r²SCAN+D3(BJ)-ATM predicts that MgZnTe2 (space group R3m) has a computed widest gap near the Fermi level of 1.986 eV and a computed gap between filled and empty levels of 1.986 eV.